DFT results

We ran r2SCAN+rVV10 with HSE06 band edges on aluminum replacing silicon in BaGeSiS4 in P2_1/m and found that its unpaired electrons (charge +1) is 0.00, its unpaired electrons (charge 0) is 1 and its unpaired electrons (charge -1) is 0.00. When CuAu-ordered GaInP2 is calculated with r2SCAN with HSE06 band edges, the p type limit above valence band is -0.48 eV and the n type limit below conduction band is -0.39 eV. When a hydrogen interstitial defect in AlIn7P8 in F-43m is calculated with r2SCAN+rVV10 with HSE06 band edges, the transition level above valence band (+1/-1) is 1.14 eV and the transition level below conduction band (+1/-1) is 0.56 eV. We ran r2SCAN on the (010) surface of YFeNi4 in Cmmm (ending in YFe over Ni) and found that its work function is 3.5 eV. When a lanthanum–oxygen divacancy in A-type lanthanum oxide is calculated with PBE0, the transition level above valence band (-1/-2) is 4.81 eV and the transition level above valence band (-2/-3) is 5.34 eV. We ran HSE06 on the (001) face of ZnSr2O3 in Pnma (top layer Sr, then O, from the bulk band edges) and found that its electron affinity is 0.1 eV. When Ba2ZnB6O12 in P-1 is calculated with r2SCAN, the energy above hull is 11 meV/atom, the cohesive energy is 6.37 eV/atom and the density is 3.82 g/cm³. We ran r2SCAN+rVV10 on TaTi3Se8 in R-3m and found that its layer thickness between outermost nuclei is 3.12 Å, its layer strain when freed is 0.0 %, its layer spacing in the crystal is 6.31 Å and its shortest contact between layers is 3.78 Å. When the (0001) face of Bi6GeSe10 in R-3m (top layer Se, then Bi, Se, Bi, Se, Se, Bi, Se and Ge) is calculated with r2SCAN+rVV10, the outer atoms move out from slab middle (Se) is 0.00 Å. When an oxygen vacancy in Ta2SnO6 in C2/c (at (0.07, 0.08, 0.59), Wyckoff 8f) is calculated with DD-RSH-CAM (remark: further charges may be stable), the transition level above valence band (+2/+1) is 2.13 eV, the transition level below conduction band (+2/+1) is 1.37 eV, the transition level above valence band (+1/0) is 2.16 eV and the transition level below conduction band (+1/0) is 1.34 eV. When a neutral cadmium vacancy in ZnCd3S4 in P-43m (Cd-rich growth conditions) is calculated with r2SCAN, the formation energy is 4.1 eV. When the (-111) face of BaSb2F12 (barium hexafluoroantimonate) in P-1 (top layer F, then half a plane of F, F, Sb, F, 2 F and Ba, from the bulk band edges) is calculated with r2SCAN+rVV10, the electron affinity is 4.9 eV. When nitrogen replacing oxygen in alpha-cristobalite germanium dioxide is calculated with r2SCAN with HSE06 band edges, the unpaired electrons (charge +1) is 2, the unpaired electrons (charge 0) is 1 and the unpaired electrons (charge -1) is 0.00. When a neutral oxygen vacancy in VMoO5 (vanadyl molybdate) in Cm (Wyckoff 2a, (x, y, z) = (0.92, 0, 0.62), O-rich chemical potentials) is calculated with r2SCAN+U, the change of net moment is 2 μB. When a neutral titanium vacancy in Ti2ScN2 in Immm (Ti-rich growth conditions) is calculated with r2SCAN, the unrelaxed formation energy is 4.07 eV and the change of net moment is 0.0 μB. We ran r2SCAN with HSE06 band edges on nitrogen replacing oxygen in titanium dioxide-B (Wyckoff position 4i (0.26, 0, 0.15)) and found that its transition level above valence band (+3/+2) is 1.22 eV and its transition level below conduction band (+3/+2) is 3.16 eV. We ran r2SCAN+rVV10 on the (010) face of SrS3 (strontium trisulfide) in Aea2 (top layer S, then SrS, from the bulk band edges) and found that its electron affinity is 3.7 eV. We ran r2SCAN+rVV10 with HSE06 band edges on a rubidium interstitial in RbCdCl3 (rubidium cadmium chloride) in Pnma (remark: further charges may be stable) and found that its zero phonon line (hole capture at charge 0) is 4.05 eV, its relaxation energy (hole capture at charge 0) is 0.96 eV, its emission peak if radiative (hole capture at charge 0) is 3.09 eV and its emission width at 300 K (hole capture at charge 0) is 0.55 eV. We ran HSE06 on the (013) face of Au2SrP4 in Fddd (top layer half a plane of SrAu2, then P, from the bulk band edges) and found that its ionization potential is 4.2 eV. When arsenic replacing silicon neighboring boron replacing carbon in 4H-silicon carbide is calculated with r2SCAN, the lowest energy found relative to the nearest pair (charge 0, 3.61 Å apart) is 0.87 eV. We ran r2SCAN on the (20-1) face of RhSc5 in C2/m (top layer half a plane of Sc, then Sc and Sc) and found that its work function is 3.1 eV. We ran r2SCAN+rVV10 with HSE06 band edges on Er vacancy in Er2MgSe4 in Fd-3m (in the growth that favours it most) (remark: further charges may be stable) and found that its formation energy with Fermi level in mid gap is 2.76 eV. When the (100) face of CdTl2GeTe4 in I-42m (top layer 2 Te, then Tl2CdGe) is calculated with r2SCAN+rVV10, the surface energy is 0.3 J/m2. When the (0001) face of Mo2Se3S in P-6m2 (top layer Se, then Mo, Se, Se, Mo, Se and S, from the bulk band edges) is calculated with r2SCAN+rVV10, the electron affinity is 4.8 eV. We ran r2SCAN on the (110) surface of BaCuN in C2/c (ending in N over Ba) and found that its work function is 2.1 eV. We ran r2SCAN with HSE06 band edges on a hydrogen interstitial defect in V3BiSr2O11 in P-1 and found that its transition level above valence band (+1/0) is 2.81 eV, its transition level below conduction band (+1/0) is 1.24 eV, its transition level above valence band (0/-1) is 3.82 eV and its transition level below conduction band (0/-1) is 0.22 eV. We ran r2SCAN with HSE06 band edges on a hydrogen interstitial defect in CaO2 (calcium peroxide) in C2/c (remark: further charges may be stable) and found that its emission width at 300 K (electron capture at charge 0) is 0.83 eV. We ran HSE06 on the (001) surface of AgC2N3 in Pnma (ending in N over CN and AgC, from the bulk band edges) and found that its ionization potential is 7.1 eV. We ran r2SCAN with HSE06 band edges on a sulfur vacancy in Ga2Cu2TeS3 in C2 (Wyckoff position 4c at (0.25, 0.28, 0.75)) (remark: further charges may be stable) and found that its transition level above valence band (0/-1) is 1.36 eV, its transition level below conduction band (0/-1) is 0.41 eV, its transition level above valence band (-1/-2) is 1.42 eV and its transition level below conduction band (-1/-2) is 0.35 eV. We ran HSE06 on a sulfur vacancy in InSbS3 in Pnma (Wyckoff position 4c at (0.0, 0.25, 0.88)) (remark: further charges may be stable) and found that its transition level above valence band (+2/0) is 1.69 eV and its transition level below conduction band (+2/0) is 0.45 eV. We ran r2SCAN on the (101) face of Sc5BSe4 in I4/m (top layer Se, then Sc) and found that its work function is 4.0 eV. We ran r2SCAN on the (01-12) face of Zr7Ca2O16 in R-3 (top layer O, then O and Zr, from the bulk band edges) and found that its electron affinity is 1.8 eV.